{"formula": "Ga3S2Se", "sg": "C2/m, #12", "case": "+1.6% (010) biaxial strain", "xc": "DFT-LDA", "CBM effective mass [m_e]": 0.15}
{"formula": "HfPtSe2Te2", "case": "two-dimensional (2D) nanosheet, biaxially strained in plane by +1.5%", "xc": "DFT-LDA", "remark": "doubtful: the gap is so narrow that the bands may be inverted", "CBM effective mass [m_e]": 0.47}
{"formula": "GaLi2O4Rh", "sg": "P-3m1, #164", "xc": "WC", "CBM effective mass [m_e]": 0.40}
{"formula": "Zn2SSe", "sg": "Cm", "xc": "GGA-PBEsol", "CBM effective mass [m_e]": 0.13}
{"formula": "Cl6SiZn", "sg": "P3, #143", "xc": "GGA-PBE", "CBM effective mass [m_e]": 1.49}
{"formula": "C6Si5Sn", "sg": "P3m1, #156", "case": "-2.4% (10-10) biaxial strain", "xc": "GGA-PBEsol", "CBM effective mass [m_e]": 0.39}
{"formula": "Sc2GaAlO6", "sg": "Cm", "case": "at 2.5 GPa", "xc": "GGA-PBE", "CBM effective mass [m_e]": 0.48}
{"formula": "PbZrTa2Se8", "sg": "Cm", "xc": "r²SCAN", "remark": "doubtful: the gap is so narrow that the bands may be inverted", "CBM effective mass [m_e]": 0.37}
{"formula": "GaS2Tl", "sg": "I4/mcm, #140", "xc": "GGA-PBEsol", "CBM effective mass [m_e]": 0.31}
{"formula": "HfS4Sn", "sg": "Imma, #74", "xc": "AM05", "CBM effective mass [m_e]": 0.20}
{"formula": "CaGeMoO6", "sg": "P312, #149", "xc": "GGA-PBE", "CBM effective mass [m_e]": 0.79}
{"formula": "CdO6SnZn4", "sg": "Cm, #8", "xc": "GGA-PBE", "remark": "doubtful: the gap is so narrow that the bands may be inverted", "CBM effective mass [m_e]": 0.46}